According to r²SCAN, MgNi4Ge6 (space group I-42m, No. 121) has an E_f of -0.12 eV atom⁻¹.
At the r²SCAN level, YHf2Zr3N6 (space group C2/m, No. 12) shows an atomic volume of 12.2 Å³/atom.
At the r2SCAN+rVV10 shifted to the HSE06 gap level, HgGeAsBr (space group P3m1, No. 156) shows a n_∞ of 2.96, an ε_inf of 8.73, a refractive index at 589 nm of 3.57, a long-wavelength refractive-index anisotropy of 0.075, a birefringence at a wavelength of 589 nm of 0.244 and a direct absorption onset at α = 1 μm⁻¹ of 2.07 eV.
According to r²SCAN, Hf2NiPtCu2Al2 (space group P-4m2, No. 115) has a calculated energy gap of 0.00 eV.
According to r²SCAN, Hf2Co2Ir (space group P4/mbm, No. 127) has a density of states at the Fermi level with spin-orbit coupling of 0.70 per eV per atom and an E_coh with spin-orbit coupling of 5.98 eV atom⁻¹.
According to r²SCAN, AgZn2Al6 (space group C2/c, No. 15) has an Ag 4d contribution to N(E_F) in states per eV per Ag atom of 0.078, a Zn 3d contribution to N(E_F) in states per eV per Zn atom of 0.013 and an Al 3p contribution to N(E_F) in states per eV per Al atom of 0.28.
According to r2SCAN+rVV10, the 119Sn Mössbauer spectrum of CaSnSb (space group Cmcm) has an isomer shift (IS) at the Sn site relative to CaSnO3 or SnO2 of 2.44 mm/s, a Sn Mössbauer ΔE_Q of 0.61 mm/s, an EFG tensor eigenvalue V_zz for Sn of -6.86 ×10²¹ V/m² and a η_Q(Sn) of 0.68.
At the r²SCAN level, Ta2CrCo3 (space group R-3m, No. 166) shows a L* (CIELAB colour) of 82, a colour parameter a* of 0.00, a CIELAB b* of 1 and a CIE 1976 a,b chroma of 1.
At the r²SCAN level, Ca2Pd6As (space group R-3m, No. 166) shows an incompressibility of 116 GPa.
At the r2SCAN+rVV10 level, CrTe2 (space group Cmce, No. 64) shows a D(E_F) of 0.44 per eV per atom.
According to r2SCAN shifted to the HSE06 gap, CsCuC2 (space group P42/mmc, No. 131) has a n_∞ of 1.86, an ε_inf of 3.46, a refractive index at 589 nm of 1.98, a long-wavelength refractive-index anisotropy of 0.290, a birefringence at a wavelength of 589 nm of 0.393 and a V_d of 7.8.
At the r²SCAN level, In2Ga2Sn (space group P4/mbm) shows an EFG tensor eigenvalue V_zz for In of 5.68 ×10²¹ V/m², a η_Q(In) of 0.40, a magnitude of e²qQ/h at the In site of 106 MHz, a frequency of the uppermost In NQR line of 17.4 MHz, an EFG tensor eigenvalue V_zz for Ga of -3.33 ×10²¹ V/m² and a η_Q(Ga) of 0.27.